Calculated properties

1. interstitial O in amorphous InGaZnO4 (cooled at 270 K/ps), at a site where it rests at charge 0 as a peroxide ion, with O bonded to Zn at 1.94 Å, Zn at 1.98 Å, and O bonded to Zn at 1.93 Å, In at 2.15 Å, Fermi level at the conduction band minimum, against ½O2: DD-PBE0 (remark: a learned potential made the glass; not checked against measurements, and a related check on crystals missed; one site in one model) defect formation energy E^f[X^q] for q = 0 1.06 eV, defect formation energy E^f[X^q] for q = -2 -1.15 eV